r²SCAN predicts that a neutral Au-site vacancy (next to 12 Au) in Au₄Ag [#139] (25-atom cell) has an average outward relaxation of the first-neighbor shell around the defect of -0.054 Å and a maximum change in position of a host atom of 0.069 Å.

r²SCAN gives a neutral Ag antisite on the Pt site in Y₂PtAg [#123] (32-atom cell) an average outward relaxation of the first-neighbor shell around the defect of 0.069 Å and a maximum change in position of a host atom of 0.089 Å.

r²SCAN predicts that a neutral Ti vacancy (3-fold site) in Ti4SnN2O [P-6m2] (32-atom cell) has an average outward relaxation of the first-neighbor shell around the defect of 0.045 Å and a maximum change in position of a host atom of 0.089 Å.

GGA-PBEsol gives a neutral Co-site vacancy in CoCu₂Al₄ [#166] (28-atom cell) an average outward relaxation of the first-neighbor shell around the defect of -0.019 Å and a maximum change in position of a host atom of 0.053 Å.

r²SCAN predicts that a neutral Br-site vacancy (site 2 of 3) in Rb₂CuBr₃ [#62] (48-atom cell) (remark: doubtful: the cell, or its vacuum, may be too small for this result) has an average outward relaxation of the first-neighbor shell around the defect of 1.138 Å and a maximum change in position of a host atom of 1.139 Å.

GGA-PBEsol predicts that a neutral Cd vacancy (site 2 of 3) in CdZnS2 [P3m1] (36-atom cell) has an average outward relaxation of the first-neighbor shell around the defect of -0.240 Å and a maximum change in position of a host atom of 0.244 Å.

r²SCAN predicts that a neutral Al vacancy (site 2 of 4) in Ca3LaAl8 [R3m] (48-atom cell) has an average outward relaxation of the first-neighbor shell around the defect of 0.040 Å and a maximum change in position of a host atom of 0.081 Å.

r²SCAN gives a neutral Ni-site vacancy (7-fold site) in SrNi₃Si₂ [#194] (36-atom cell) an average outward relaxation of the first-neighbor shell around the defect of -0.094 Å and a maximum change in position of a host atom of 0.271 Å.

r²SCAN gives a neutral Sc-site vacancy in ScAsS [#129] (48-atom cell) an average outward relaxation of the first-neighbor shell around the defect of 0.032 Å and a maximum change in position of a host atom of 0.096 Å.

r²SCAN predicts that a neutral Ti antisite on the Sb site (next to 10 Ti) in Ti₁₀PdSb₅ [#5] (32-atom cell) has an average outward relaxation of the first-neighbor shell around the defect of -0.083 Å and a maximum change in position of a host atom of 0.230 Å.

r²SCAN predicts that a neutral Hf-site vacancy (site 4 of 4) in Hf₄CN₃ [#12] (48-atom cell) has an average outward relaxation of the first-neighbor shell around the defect of 0.116 Å and a maximum change in position of a host atom of 0.132 Å.

r²SCAN predicts that a neutral C-site vacancy in HfZrC [#156] (27-atom cell) has an average outward relaxation of the first-neighbor shell around the defect of 0.060 Å and a maximum change in position of a host atom of 0.063 Å.